First-principles data

crystal	symmetry	system	theory	remark	result
rock-salt calcium telluride	#225	+1% uniaxial strain along [001]	r2SCAN	-	lowest optical phonon at the zone centre (negative if imaginary) 147.3 cm⁻¹
In2PBr	#160	-	PET-OMAD-S+D3(BJ) (machine-learned potential)	-	lowest optical phonon at the zone centre (negative if imaginary) 27.67 cm⁻¹
YGaO3	#167	-	PBE	-	lowest optical phonon at the zone centre (negative if imaginary) -127.5 cm⁻¹
LiCuZr4S8	#216	-	SevenNet-l3i5 (machine-learned potential)	-	lowest optical phonon at the zone centre (negative if imaginary) 60.88 cm⁻¹
In5NP2As2	R3m	-	MACE-MPA-0 (machine-learned potential)	-	lowest optical phonon at the zone centre (negative if imaginary) 31.36 cm⁻¹
Hg2SSe	#38	-	LDA	-	lowest optical phonon at the zone centre (negative if imaginary) 10.85 cm⁻¹
LiCu3O2	R-3m	-	PBEsol	-	lowest optical phonon at the zone centre (negative if imaginary) 67.57 cm⁻¹
La2NiSi6	#38	-	PET-OMat-S (machine-learned potential)	-	lowest optical phonon at the zone centre (negative if imaginary) -153.5 cm⁻¹
Mg2ZnS3	P-3m1	-	PBEsol	-	lowest optical phonon at the zone centre (negative if imaginary) 100.3 cm⁻¹; mean electronic relative permittivity 6.599; long-wavelength refractive index (mean over directions) 2.569; birefringence (extraordinary less ordinary index) -0.045
CaCdAlSi2	#156	-	MACE-MPA-0 (machine-learned potential)	-	lowest optical phonon at the zone centre (negative if imaginary) 88.22 cm⁻¹
IrPtPd2Si4	Pm	-	PET-OMat-S (machine-learned potential)	-	lowest optical phonon at the zone centre (negative if imaginary) 63.66 cm⁻¹
h-BN	P63/mmc	+3.38% shear strain between [1-100] and [11-20]	GFN1-xTB (tight binding)	-	lowest optical phonon at the zone centre (negative if imaginary) 17.95 cm⁻¹
BeCuO2	#122	-	MACE-MPA-0 (machine-learned potential)	-	lowest optical phonon at the zone centre (negative if imaginary) 66.09 cm⁻¹
wurtzite gallium phosphide	-	-	PET-OMat-S (machine-learned potential)	-	lowest optical phonon at the zone centre (negative if imaginary) 69.94 cm⁻¹
In4SeS3	#156	-	PBE+D3(BJ)	-	lowest optical phonon at the zone centre (negative if imaginary) 22.22 cm⁻¹
wurtzite gallium nitride	#186	-	PBE	-	lowest optical phonon at the zone centre (negative if imaginary) 137.4 cm⁻¹
Na2CdSi	#216	-	LDA	doubtful	lowest optical phonon at the zone centre (negative if imaginary) 140.2 cm⁻¹
WMoS6	#123	-	PET-MAD-S 1.6 (machine-learned potential)	-	lowest optical phonon at the zone centre (negative if imaginary) -29.81 cm⁻¹
RuNiSi4	#123	-	PBEsol	-	lowest optical phonon at the zone centre (negative if imaginary) 131.4 cm⁻¹
TiO2	P42/nmc	at 8 GPa	BLYP	-	lowest optical phonon at the zone centre (negative if imaginary) -94.99 cm⁻¹
K2CuBiBr6	#225	at 2 GPa	PBE	-	lowest optical phonon at the zone centre (negative if imaginary) -46.10 cm⁻¹
molybdenum(VI) oxide-II	#11	+0.8% uniaxial strain along [010]	rVV10	-	lowest optical phonon at the zone centre (negative if imaginary) 93.22 cm⁻¹
ScSr2TaO6	#25	-	MACE-MPA-0 (machine-learned potential)	-	lowest optical phonon at the zone centre (negative if imaginary) -56.06 cm⁻¹
orthorhombic silicon disulfide	-	+2.4% biaxial strain in the (001) plane	r2SCAN+D4	-	lowest optical phonon at the zone centre (negative if imaginary) 64.95 cm⁻¹; mean electronic relative permittivity 3.670; long-wavelength refractive index (mean over directions) 1.916
B2PN	#115	-2.4% biaxial strain in the (001) plane	PBE	-	lowest optical phonon at the zone centre (negative if imaginary) 414.2 cm⁻¹
InGaSb2	#156	+2% biaxial strain in the (0001) plane	PET-OMat-S+D3(BJ) (machine-learned potential)	-	lowest optical phonon at the zone centre (negative if imaginary) 29.01 cm⁻¹
Ge3SiO8	#65	-	PBEsol	-	lowest optical phonon at the zone centre (negative if imaginary) 167.5 cm⁻¹; mean electronic relative permittivity 4.130; long-wavelength refractive index (mean over directions) 2.032
CdNiO2	Fd-3m	-	MACE-MPA-0 (machine-learned potential)	-	lowest optical phonon at the zone centre (negative if imaginary) 108.6 cm⁻¹
CdMnSe2	P3m1	-	PBEsol	not the ground state	lowest optical phonon at the zone centre (negative if imaginary) 37.69 cm⁻¹
Ta6HfSiC4	#187	-	MACE-MPA-0 (machine-learned potential)	-	lowest optical phonon at the zone centre (negative if imaginary) 33.75 cm⁻¹
MgLaYO4	#107	-	MACE-MPA-0 (machine-learned potential)	-	lowest optical phonon at the zone centre (negative if imaginary) -98.87 cm⁻¹
Ga4AlNAs4	#119	-	SevenNet-l3i5 (machine-learned potential)	-	lowest optical phonon at the zone centre (negative if imaginary) 50.48 cm⁻¹